| Crystal | System | Method | Remark | Ruthenium 3d5/2 electron binding energy below the Fermi level after calibration against a single experimental peak [eV] | E<sub>B</sub>(Ru 3d5/2) − E<sub>B</sub>(substrate Ru 3d5/2) [eV] |
|---|---|---|---|---|---|
| pristine Ru(0001) | surface Ru atom (bonded to 9 Ru, and to 2 C of the adsorbate; level with the adsorbate-free surface's top heavy atom; one of 3 alike) beside the adsorbed product of the step RuCp2 → Ru(C5H5)* + C5H5*, coverage = 0.99/nm2 | RPBE ΔSCF on r2SCAN+rVV10 geometries | its lab check passed, but had no case like this; the product may have lower forms | 279.74 | -0.26 |